Q: What does HSE06 on r²SCAN geometries give for an O vacancy with one H 3.2 Å away (charge 0; as H on metal; the missing O was bonded to 3 In and 1 Ga; the metals nearest to the vacant site are In at 1.9 Å, Zn at 2.1 Å, In at 2.3 Å, Ga at 3.0 Å and Ga at 3.5 Å) in reduced-density amorphous InGaZnO4 (ρ = 5.53 g cm⁻³) (remark: not checked against measurements; a learned potential made the glass; this form is never the stable one in HSE06)?
A: The standard deviation of the full EPR spectrum due to In, Ga and H hyperfine splittings is 435.0 mT, the standard deviation of the complete electron paramagnetic resonance line shape from hyperfine coupling to all indium, gallium and hydrogen nuclei but the single largest contributor is 59.5 mT and the spin delocalization (participation ratio, fraction of the ~170-atom cell) is 0.037.